{"formula": "R-phase BiFeO3", "case": "[0001] axis strained uniaxially by +1%", "measured": "BiFeO3 (perovskite): saturation moment per atom = 0.01 μB (in a saturating field, 5 K, weak ferromagnetism of canted antiferromagnet, epitaxial film, SQUID magnetometry)", "xc": "rSCAN", "remark": "not the ground state", "net magnetic moment [μB per atom]": 1.00}
{"formula": "HfWCoSi2", "sg": "I-4m2", "case": "under biaxial strain of -1.5% in the (001) plane", "xc": "GGA-PBEsol", "net magnetic moment [μB per atom]": 0.23}
{"formula": "CoPd", "sg": "P3m1", "case": "under biaxial strain of +2% in the (11-20) plane", "measured": "unstrained CoPd (phase not stated): saturation moment per atom = 1.16 μB", "xc": "RPBE", "net magnetic moment [μB per atom]": 1.07}
{"formula": "Mn3PtC", "sg": "P-4m2", "xc": "GGA-PBEsol", "net magnetic moment [μB per atom]": 0.00}
{"formula": "LaV2PbO6", "sg": "Cmmm", "xc": "r²SCAN", "net magnetic moment [μB per atom]": 0.00}
{"formula": "Ru2FeSi", "sg": "Fm-3m", "xc": "RPBE", "net magnetic moment [μB per atom]": 0.98}
{"formula": "Mn3PtZn4", "sg": "Cmmm", "case": "AFM, alternating (100) planes", "xc": "GGA-PBEsol", "net magnetic moment [μB per atom]": 0.00}
{"formula": "Na4FeNi3O8", "sg": "C2/m", "xc": "r²SCAN", "net magnetic moment [μB per atom]": 0.50}
{"formula": "NaMn7O7F", "sg": "P3m1", "case": "+0.8% uniaxial strain along [0001]", "xc": "GGA-PBE", "remark": "not the ground state", "net magnetic moment [μB per atom]": 2.19}
{"formula": "Li2MnCu2O4", "sg": "Cmcm", "xc": "r²SCAN", "net magnetic moment [μB per atom]": 0.55}
{"formula": "Na4NiV2O6", "sg": "C2/m", "xc": "r²SCAN", "net magnetic moment [μB per atom]": 0.00}
{"formula": "Fe6Co6PtNi", "sg": "P4mm", "case": "pressure: 4 GPa", "xc": "GGA-PBEsol", "net magnetic moment [μB per atom]": 1.99}
{"formula": "EuZn2PAs", "sg": "P3m1", "xc": "r²SCAN", "net magnetic moment [μB per atom]": 1.40}
{"formula": "ZnFeSe2", "sg": "P-4m2", "case": "[001] axis strained uniaxially by -1%", "xc": "rev-vdW-DF2", "net magnetic moment [μB per atom]": 0.00}
{"formula": "CaFeSi2O6 hedenbergite", "case": "[001] axis strained uniaxially by -0.75%", "xc": "r²SCAN", "net magnetic moment [μB per atom]": 0.40}
{"formula": "L12-ordered Fe3Pt", "case": "pressure: 12 GPa", "measured": "Fe3Pt (Cu3Au (L1_2) type, ordered, Pm-3m) at ambient pressure: saturation moment per atom = 2.2 μB (extrapolated to 0 K, magnetization)", "xc": "r²SCAN", "remark": "doubtful", "net magnetic moment [μB per atom]": 2.26}